Simulation summary

Calculations on a Si atom (bonded to 2 Cl, and to 2 Si and 2 Ti of the surface) of intact adsorbed SiCl2 on bare (001) surface of C54-TiSi₂ (adsorbed at an areal density of 0.64/nm²) with r2SCAN on r2SCAN+rVV10 geometries (remark: the thin slab distorts; the surface is metastable, as it has a lower form; at best metastable, as a reacted form is lower) yield a ground-state QTAIM charge of Si of 0.68 e, a QTAIM charge of Si in the presence of the core hole, including the hole's charge of -0.51 e and an adsorbate Bader electron gain in the core-hole state (overstates charge transfer) of 1.78.
With r2SCAN on r2SCAN+rVV10 geometries, we obtain for a Si atom (in C2H5OSi; bonded to O, and to 3 O of the surface) of the adsorbed product of the step O-H* + (O)2Si(OEt)2* → (O)3Si(OEt)* + EtOH (earlier: Si(OEt)4 binds at O-H and loses OEt as EtOH, then the grafted group loses OEt as EtOH to another O-H) on a-SiO₂ with OH coverage of 4.1 nm⁻² (adsorbed at an areal density of 0.69/nm²) (remark: one small patch, and a learned potential made the glass; the surface is metastable, as it has a lower form; the product may have lower forms) a ground-state QTAIM charge of Si of 3.21 e, a QTAIM charge of Si in the presence of the core hole, including the hole's charge of 3.42 e and an adsorbate Bader electron gain in the core-hole state (overstates charge transfer) of 0.56.
With DFT (r2SCAN), we obtain for a Hf–Hf defect pair (Hf_Si–Hf_Si) in β-Si₃N₄ (No. 176) (q = -2) a Bader atomic charge at a single Si site (distance to defect centre: 4.0 Å) of 3.08 e, a Bader atomic charge at a single Si site (distance to defect centre: 4.1 Å) of 3.08 e and a Bader atomic charge at a single N site (distance to defect centre: 4.2 Å) of -2.31 e.
With DFT (r2SCAN), we obtain for Si_W substitutional defect in amorphous W₅₀Si₂₀N₃₀ (arithmetic mean over sites) (remark: a learned potential made the glass) a q_Bader(Si) of 1.45 e, a Bader volume of Si of 9.3 Å3, a local magnetic moment of Si of 0 μB and a minimum interatomic distance to Si of 1.79 Å.